## Sc₂SbS [Pnma, #62], (001) surface plane, film thickness 6.5 Å
r2SCAN results
near-Fermi-level density of states (DOS, window half-width ≈ 0.2 eV): 1.240 states/eV per atom